Q: What does r²SCAN+rVV10 give for a C atom (in C2H4; bonded to 2 H and C, and to C of the surface) of reacted C2H4 (turned into C3H7 (with CH3 from the slab, on Si)) on amorphous SiO₂ with a surface Si-CH₃ density of 4.1 nm⁻² (coverage 0.69 per nm²) (remark: one small patch, and a learned potential made the glass; other products may be lower)?
A: The d(C–H) is 1.09 Å, the bonded C–C distance is 1.54 Å, the distance from C to the surface C atom it is bonded to is 1.52 Å and the vertical distance above the highest heavy atom of the adsorbate-free surface is -0.4 Å.